Simulation summary

Crystal, Case, Method, Remark, Result
bare monoclinic ZrO2(-111), "surface Zr atom (bonded to 6 O and H, and to C of the adsorbate; 1.5 Å below the adsorbate-free surface's top heavy atom) beside intact adsorbed Zr(NEtMe)4, coverage 0.75 per nm²", PBEsol ΔSCF on r2SCAN+rVV10 geometries, "its lab check passed, but had no case like this; less sure, as electrons probably drifted into a level that the hole pulls down; less sure for a transition metal in a compound", Zr 3d5/2 relative binding energy (substrate line set to zero) -0.12 eV
hydroxylated anatase TiO₂(001) at a terminal OH coverage of 4.7 nm⁻², "Zr atom (in C6H18N3Zr; bonded to 3 N, and to 3 O of the surface) of the adsorbed product of the step O-H* + Zr(NMe2)4 → O-Zr(NMe2)3* + HNMe2, coverage 0.78 per nm²", r2SCAN ΔSCF on r2SCAN+rVV10 geometries, not checked against measurements; the real surface's full reconstruction is left out; the product may have lower forms; less sure for a transition metal in a compound, ΔBE(Zr 3d5/2) relative to Zr bonded to 4 N in gas-phase Zr(NMe2)4 1.42 eV; initial-state part of the Zr 3d5/2 shift (relative to Zr bonded to 4 N in gaseous Zr(NMe2)4) 2.48 eV; final-state (screening) part of the Zr 3d5/2 shift (relative to Zr bonded to 4 N in gaseous Zr(NMe2)4) -1.06 eV
hydroxylated (001) face of monoclinic-phase HfO₂ bearing 7.6 bridging OH groups per square nanometer, "Zr atom (in C8H26N4Zr; bonded to 4 N, and to 2 O of the surface) of reacted Zr(NMe2)4 (turned into C8H26N4Zr (with H2 from the slab, on O)), coverage 0.95 per nm²", PBEsol ΔSCF on r2SCAN+rVV10 geometries, not checked against measurements; other products may be lower; less sure for a transition metal in a compound, ΔBE(Zr 3d5/2) relative to Zr bonded to 4 N in gas-phase Zr(NMe2)4 1.11 eV
amorphous Al₂O₃ with a surface OH density of 7.2 nm⁻², "Zr atom (in C11H24N3Zr; bonded to 3 N and 5 C, and to O of the surface) of reacted ZrCp(NMe2)3 (turned into C11H24N3Zr (with H from the slab, on O)), coverage 0.45 per nm²", r2SCAN ΔSCF on r2SCAN+rVV10 geometries, "not checked against measurements; one small patch, and a learned potential made the glass; the surface is metastable, as it has a lower form; other products may be lower; less sure for a transition metal in a compound", shift in Zr 3d5/2 binding energy from Zr bonded to 3 N and 5 C in gas-phase ZrCp(NMe2)3 0.86 eV; initial-state part of the Zr 3d5/2 shift (relative to Zr bonded to 3 N and 5 C in gaseous ZrCp(NMe2)3) 1.46 eV; final-state (screening) part of the Zr 3d5/2 shift (relative to Zr bonded to 3 N and 5 C in gaseous ZrCp(NMe2)3) -0.60 eV
"OH-covered β-Ga₂O₃(010) (terminal hydroxyl density 5.8 nm⁻², bridging hydroxyl density 5.8 nm⁻²)", "Zr atom (in C9H17N2Zr; bonded to 2 N and 5 C, and to 3 O of the surface) of the adsorbed product of the step O-H* + ZrCp(NMe2)3 → O-Zr(C5H5)(NMe2)2* + HNMe2, coverage 0.73 per nm²", r2SCAN ΔSCF on r2SCAN+rVV10 geometries, not checked against measurements; the product may have lower forms; less sure for a transition metal in a compound, shift in Zr 3d5/2 binding energy from Zr bonded to 3 N and 5 C in gas-phase ZrCp(NMe2)3 0.74 eV; initial-state part of the Zr 3d5/2 shift (relative to Zr bonded to 3 N and 5 C in gaseous ZrCp(NMe2)3) 1.57 eV; final-state (screening) part of the Zr 3d5/2 shift (relative to Zr bonded to 3 N and 5 C in gaseous ZrCp(NMe2)3) -0.83 eV
bare (100) face of MgO, "Zr atom (bonded to 4 N, and to O of the surface) of intact adsorbed Zr(NMe2)4, coverage 0.71 per nm²", PBEsol ΔSCF on r2SCAN+rVV10 geometries, not checked against measurements; less sure for a transition metal in a compound, ΔBE(Zr 3d5/2) relative to Zr bonded to 4 N in gas-phase Zr(NMe2)4 -0.15 eV